Simulation summary

| crystal | symmetry | system | method | remark | result |
|---|---|---|---|---|---|
| In2Se3 | Imm2 | In on Se's site, site 2a at 0 0 0.28 | r²SCAN+rVV10 with HSE06 band edges | further charges may be stable | (−1/+1) CTL above the VBM 1.08 eV; (−1/+1) CTL below the CBM 0.05 eV |
| KNdGeS4 | P21 | (10-1) surface, ending in Nd over S, from the bulk band edges | r²SCAN+rVV10 | 4f levels left out | valence band maximum below the vacuum level 5.39 eV |
| antimony oxychloride (SbOCl) | P21/c | (010)-oriented surface, terminated by Sb over O, from the bulk band edges | r2SCAN | - | electron affinity 2.92 eV |
| monoclinic zirconia | P21/c | N_i diffusion, q = +3 | r2SCAN | - | migration barrier in the (1 0 0) plane 1.85 eV; 3D migration energy Em (upper bound) 2.27 eV |
| TlCuHfS3 (010) surface | Cmcm | terminated by Tl over 2 S | r2SCAN | - | outward displacement of the outermost Tl atoms relative to the slab centre -0.40 angstrom |
| LiMnFeF6 (10-10) surface | P321 | terminated by half a layer of F over half a layer of F and F | r²SCAN+U | - | specific surface energy 0.71 J m-2 |
| SmCuP2 | I4/mmm | - | r2SCAN | - | E_f -0.98 eV/atom |
| Li4GeO4 | Cmcm | (111) surface, ending in O over Li and 2 Li, from the bulk band edges | HSE06 | - | electron affinity 0.86 eV |